First-principles data

Formula  Symmetry  Method  Remark  Result
tetragonal Ra3InS4Cl  I4/mcm  r2SCAN+rVV10  -  mean Bader basin volume (Ra) 29.9 Å³; mean Bader basin volume (In) 17.9 Å³; mean Bader basin volume (S) 32.7 Å³; mean Bader basin volume (Cl) 29.4 Å³
monoclinic TlZrS2F  P2_1/m  r²SCAN  -  calculated band gap 1.45 eV
CsCl-type LaCd  -  r²SCAN  metallic, and in good metals electrons carry most of the heat  bulk over shear modulus 2.54; longitudinal sound speed 3.22 km/s; transverse sound speed 1.63 km/s; mean sound speed 1.83 km/s; Debye temperature 175 K; minimum lattice thermal conductivity 0.37 W/(m K)
tetragonal Sr2Al7Si  P-4m2  r²SCAN  -  elastic constant (C11) 89.4 GPa; elastic constant (C12) 43.6 GPa; elastic constant (C13) 33.3 GPa; elastic constant (C33) 130 GPa; elastic constant (C44) 36.0 GPa; elastic constant (C66) 28.1 GPa
Rb2Yb2BiP  P4mm  r2SCAN+rVV10 shifted to the HSE06 gap  -  calculated onset above band gap 0.10 eV; onset of direct absorption at 10 per μm 1.69 eV; direct absorption at 589 nm 28 per μm; efficiency of an ideal solar cell 0.5 μm thick by direct absorption 30.6 %
orthorhombic Mg6Rh5Pd  Cmmm  r²SCAN  -  electrons per atom (filled shells, Rh 4d) 8.9; band centre from the Fermi level (filled shells, Rh 4d) -1.72 eV; electrons per atom (filled shells, Pd 4d) 9.6; band centre from the Fermi level (filled shells, Pd 4d) -3.01 eV
orthorhombic HoAgSe2  P2_12_12_1  r2SCAN shifted to the HSE06 gap  -  refractive index at long wavelengths 2.71; electronic permittivity 7.35; refractive index at 589 nm 2.99; birefringence at long wavelengths 0.091; birefringence at 589 nm 0.098; onset of direct absorption at 1 per μm 2.67 eV
Sn3AsSCl  P21/m  r2SCAN+rVV10  -  quadrupole coupling size (S) 4.82 MHz; highest NQR line (S) 2.71 MHz; field gradient Vzz (Cl) -4.13 ×10²¹ V/m²; field gradient's asymmetry (Cl) 0.15; quadrupole coupling size (Cl) 8.15 MHz; highest NQR line (Cl) 4.09 MHz